* post-reactive complex for RhCl₃ + Al(CH₃)₃ → Rh(CH₃)Cl₂ + Al(CH₃)₂Cl (ligand exchange, gas phase), singlet state: ωB97X-D3(BJ) additional inter-reactant Rh–Al bond distance 2.63 Å, Mayer bond order of the additional Rh–Al bond between the two reactants 0.28, additional inter-reactant Rh–C bond distance 2.05 Å, Mayer bond order of the additional Rh–C bond between the two reactants 0.93, additional inter-reactant Cl–Al bond distance 2.20 Å, Mayer bond order of the additional Cl–Al bond between the two reactants 0.72